Calculated properties

Y5Bi (Cmmm)
functional: DFT (r2SCAN)
K$_0$: 44 GPa

YPt3Ga2 (P63/mmc)
functional: DFT (r2SCAN)
K$_0$: 153 GPa

tantalum niobium palladium boride (TaNbPd$_2$B$_2$) (Amm2, No. 38)
functional: DFT (r2SCAN)
K$_0$: 249 GPa

Ba$_8$Mg$_2$Au intermetallic (C2/m, No. 12)
functional: DFT (r2SCAN)
K$_0$: 13 GPa

Al1 Ba2 S5 Sb1 (Pnma, No. 62)
functional: r2SCAN+rVV10
K$_0$: 34 GPa

sodium gallium chromium oxide (NaGaCr$_2$O$_8$) (C2/m, No. 12)
functional: DFT (r2SCAN)
K$_0$: 45 GPa

cesium potassium chromium hydride (Cs$_2$KCrH$_6$) (Fm$\bar{3}$m, No. 225)
functional: DFT (r2SCAN)
K$_0$: 22 GPa

Ba1 F2 O7 Si2 Y2 (P$\bar{1}$, No. 2)
functional: DFT (r2SCAN)
K$_0$: 94 GPa

RhCu$_5$Au$_4$ intermetallic (P4/mmm, No. 123)
functional: DFT (r2SCAN)
K$_0$: 167 GPa

LaSc$_5$Rh$_4$ intermetallic (P4/mmm, No. 123)
functional: DFT (r2SCAN)
K$_0$: 91 GPa

calcium nickel rhodium boride (Ca$_2$NiRh$_4$B$_4$) (Fmmm, No. 69)
functional: DFT (r2SCAN)
K$_0$: 163 GPa

barium yttrium fluoride (BaY$_2$F$_8$) (P4/mmm, No. 123)
functional: DFT (r2SCAN)
K$_0$: 69 GPa